Simulation summary

| Formula | Space group | Functional | Result |
|---|---|---|---|
| monoclinic TlKRb2Cl6 | #14 | r2SCAN+rVV10 shifted to the HSE06 gap | n(0) 1.70; high-frequency relative permittivity 2.89; index of refraction n for 589 nm light 1.74; zero-frequency electronic birefringence Δn(0) 0.003; birefringence at a wavelength of 589 nm 0.003; Abbe number Vd 25 |
| rhombohedral WZr3Ca3N8 | #166 | r2SCAN shifted to the HSE06 gap | n(0) 2.83; high-frequency relative permittivity 8.01; index of refraction n for 589 nm light 3.32; zero-frequency electronic birefringence Δn(0) 0.321; birefringence at a wavelength of 589 nm 0.523; direct absorption edge (α = 1 μm⁻¹) 2.04 eV |